{"formula": "clean (111) surface of copper", "case": "butyl(dimethylamino)dimethylsilane adsorbed, 1.48 nm² surface unit cell", "xc": "transition-state theory on rev-vdW-DF2//r2SCAN+rVV10", "remark": "this method missed its lab check on desorption", "Arrhenius parameter E_a of molecular desorption at 250 °C [eV]": 0.90, "log10 k_des (k_des in s⁻¹) for desorption of the intact molecule at 150 °C": 8.6, "log10 k_des (k_des in s⁻¹) for desorption of the intact molecule at 250 °C": 10.7, "log10 k_des (k_des in s⁻¹) for desorption of the intact molecule at 350 °C": 12.0, "log10 k_des (k_des in s⁻¹) for desorption of the intact molecule at 450 °C": 13.0}
{"formula": "amorphous SiO2 with 4.1 OH per nm², carrying the product of O-H* + MoCp2H2 → O-MoH(C5H5)2* + H2", "case": "H2 adsorbed, 1.45 nm² surface unit cell", "xc": "transition-state theory on ωB97M-V//r2SCAN+rVV10", "remark": "not checked against measurements; one patch of a glass that a learned potential made; the precursor's own reaction is doubtful; the slab has a lower form", "Arrhenius parameter E_a of molecular desorption at 250 °C [eV]": 0.05, "log10 k_des (k_des in s⁻¹) for desorption of the intact molecule at 150 °C": 12.5, "log10 k_des (k_des in s⁻¹) for desorption of the intact molecule at 250 °C": 12.6, "log10 k_des (k_des in s⁻¹) for desorption of the intact molecule at 350 °C": 12.7, "log10 k_des (k_des in s⁻¹) for desorption of the intact molecule at 450 °C": 12.7}
{"formula": "clean (0001) surface of ruthenium", "case": "tricarbonyl(1,3-cyclohexadiene)ruthenium adsorbed on a full inhibitor layer of ethanol (bound by EtOH → C2H5O* + ½ H2; 5.7 per nm²), less one molecule per cell,, 1.57 nm² surface unit cell", "xc": "transition-state theory on optB88-vdW//r2SCAN+rVV10", "remark": "not checked against measurements; it binds more strongly between the inhibitors; with estimated vibrations", "Arrhenius parameter E_a of molecular desorption at 250 °C [eV]": 0.76, "log10 k_des (k_des in s⁻¹) for desorption of the intact molecule at 150 °C": 8.9, "log10 k_des (k_des in s⁻¹) for desorption of the intact molecule at 250 °C": 10.7, "log10 k_des (k_des in s⁻¹) for desorption of the intact molecule at 350 °C": 11.9}
{"formula": "amorphous Si3N4, surface groups: 4.3 NH2/nm² + 4.3 NH/nm²", "case": "tetrakis(ethylmethylamido)hafnium adsorbed on a full inhibitor layer of acetylacetone (enol) (bound by Hacac + NH2* → C5H7O2* + NH3; 3.4 per nm²), less one molecule per cell,, 1.16 nm² surface unit cell", "xc": "transition-state theory on rev-vdW-DF2//r2SCAN+rVV10", "remark": "not checked against measurements; crowded by its periodic images; one patch of a glass that a learned potential made; the slab has a lower form; with estimated vibrations", "Arrhenius parameter E_a of molecular desorption at 250 °C [eV]": 0.96, "log10 k_des (k_des in s⁻¹) for desorption of the intact molecule at 150 °C": 10.5, "log10 k_des (k_des in s⁻¹) for desorption of the intact molecule at 250 °C": 12.7}
{"formula": "amorphous Al2O3 with 7.2×10¹⁴ OH/cm²", "case": "MoO2Cl2 adsorbed on a full inhibitor layer of butyltrihydroxysilane (bound by Si(nBu)(OH)3 + OH* → SiC4H11O3* + H2O; 3.6 per nm²), 1.11 nm² surface unit cell", "xc": "transition-state theory on r2SCAN+rVV10", "remark": "not checked against measurements; one patch of a glass that a learned potential made; the slab has a lower form; with estimated vibrations", "Arrhenius parameter E_a of molecular desorption at 400 °C [eV]": 0.83, "log10 of the desorption prefactor of the molecularly adsorbed species in s⁻¹ at 400 °C": 17.3, "log10 k_des (k_des in s⁻¹) for desorption of the intact molecule at 250 °C": 9.3, "log10 k_des (k_des in s⁻¹) for desorption of the intact molecule at 400 °C": 11.1, "log10 k_des (k_des in s⁻¹) for desorption of the intact molecule at 550 °C": 12.2}
{"formula": "amorphous HfO2 with 6.7×10¹⁴ OH/cm²", "case": "MoO2Cl2 adsorbed on a full inhibitor layer of aniline (bound by aniline + OH* → C6H6N* + H2O; 4.2 per nm²), less one molecule per cell,, 1.19 nm² surface unit cell", "xc": "transition-state theory on rev-vdW-DF2//r2SCAN+rVV10", "remark": "not checked against measurements; one patch of a glass that a learned potential made; the adsorbed precursor has a lower state, perhaps behind a barrier; with estimated vibrations", "Arrhenius parameter E_a of molecular desorption at 400 °C [eV]": 0.86, "log10 k_des (k_des in s⁻¹) for desorption of the intact molecule at 250 °C": 10.0, "log10 k_des (k_des in s⁻¹) for desorption of the intact molecule at 400 °C": 11.9, "log10 k_des (k_des in s⁻¹) for desorption of the intact molecule at 550 °C": 13.0}
{"formula": "clean (110) surface of tungsten", "case": "bis(cyclopentadienyl)ruthenium adsorbed, 1.13 nm² surface unit cell", "xc": "transition-state theory on optB88-vdW//r2SCAN+rVV10", "remark": "not checked against measurements; crowded by its periodic images; the adsorbed molecule has a nearly broken bond", "Arrhenius parameter E_a of molecular desorption at 250 °C [eV]": 2.86, "log10 k_des (k_des in s⁻¹) for desorption of the intact molecule at 150 °C": -16.0, "log10 k_des (k_des in s⁻¹) for desorption of the intact molecule at 250 °C": -9.5, "log10 k_des (k_des in s⁻¹) for desorption of the intact molecule at 350 °C": -5.1, "log10 k_des (k_des in s⁻¹) for desorption of the intact molecule at 450 °C": -2.0}
{"formula": "amorphous TiO2 with 4.1×10¹⁴ OH/cm²", "case": "(ethylcyclopentadienyl)(pyrrolyl)ruthenium adsorbed, 1.46 nm² surface unit cell", "xc": "transition-state theory on r2SCAN+rVV10", "remark": "not checked against measurements; one patch of a glass that a learned potential made", "Arrhenius parameter E_a of molecular desorption at 250 °C [eV]": 1.64, "log10 of the desorption prefactor of the molecularly adsorbed species in s⁻¹ at 250 °C": 18.9, "log10 k_des (k_des in s⁻¹) for desorption of the intact molecule at 150 °C": -0.6, "log10 k_des (k_des in s⁻¹) for desorption of the intact molecule at 250 °C": 3.1, "log10 k_des (k_des in s⁻¹) for desorption of the intact molecule at 350 °C": 5.7, "log10 k_des (k_des in s⁻¹) for desorption of the intact molecule at 450 °C": 7.5}